Simulation summary

1. ruthenium cobalt platinum silicide (Ru₂CoPtSi₈) (P2/m): DFT (LDA) energy of formation -0.45 eV per atom
2. (112̄0) Ta₂BP surface (R3̄m), 5.0 Å thick layer: DFT-PBEsol mean distance to the nearest neighbour 2.282 Å, distance between the film's outermost nuclei 3.885 Å, shortest distance between two atoms 2.142 Å
3. PtSeTe (P3m1), Sb_Te defect, doped with 25% antimony: DFT-PBEsol lattice constant a 3.907 Å, lattice constant c 4.925 Å, change in volume per atom -0.637 %
4. (110) zinc-blende CdO surface, 3.6 Å thick layer: DFT-r2SCAN electron affinity 4.60 eV